Computed values

crystal	space group	system	method	remark	result
La$_{2}$AsSe	R$\bar{3}$m, no. 166	neutral As vacancy, relative to the pure elements, supercell of 28 atoms	r²SCAN	-	E$_{f}$ 4.50 eV
Sr2Mn2OSe2F2	I4/mmm	S substituting for Se, 1 in 8	r²SCAN	-	substitutional energy -0.22 eV
NiO$_{2}$ (nickel dioxide)	P6$_{3}$mc, no. 186	isolated sheet, 4 monolayers	HSEsol	-	ionization potential (IP) 9.64 eV
PbGeI$_{4}$	C2/m, no. 12	Al substitutional on Pb, Al doping level: 25%	DD-RSH-CAM	-	computed largest energy gap near the Fermi level 1.343 eV; computed gap between the highest occupied and lowest unoccupied levels 1.039 eV; total spin moment per cell 1 μ_B; maximum local spin moment 0.425 μ_B
MgYCu	Pbcm, no. 57	-	SG4	-	electronic density of states near the Fermi level (within about 0.4 eV) 0.706 states/eV per atom
RbAgS3	-	(001) film, about 10 Å thick (on the ordered crystal's own axes)	PBEsol+D3(BJ)	-	computed minimum direct energy gap 1.373 eV
KIrS$_{2}$	R$\bar{3}$m, no. 166	(11$\bar{2}$0) slab, 9.3 Å thick film	HSE06	-	CBM depth below vacuum 2.79 eV
RbMnCl$_{3}$ (rubidium manganese trichloride)	P4/mbm, no. 127	-	r²SCAN	not the ground state; doubtful	hole effective mass (harmonic mean over directions) 0.594 m_0
SnPtS$_{3}$Te	P3m1, no. 156	-	vdW-DF-C09	doubtful	electronic density of states near the Fermi level (within about 0.4 eV) 0.273 states/eV per atom
SnSi$_{3}$C$_{2}$Ge$_{2}$	C2, no. 5	neutral Ge vacancy, relative to the pure elements, supercell of 32 atoms	r²SCAN	-	E$_{f}$ 2.25 eV
TaCo$_{4}$Al$_{5}$	P4/mmm, no. 123	(110) slab, 6.0 Å thick film	r²SCAN	-	mean nearest-neighbour distance 2.449 angstrom; z$_{max}$ − z$_{min}$ of the slab's atomic positions 4.142 angstrom; minimum nearest-neighbour distance 2.377 angstrom
Rb$_{2}$YScS$_{4}$	P$\bar{3}$m1, no. 164	-	PET-OMat-S (machine-learned potential)	-	lowest ω$_{opt}$(Γ) (< 0 if imaginary) 49.13 cm^-1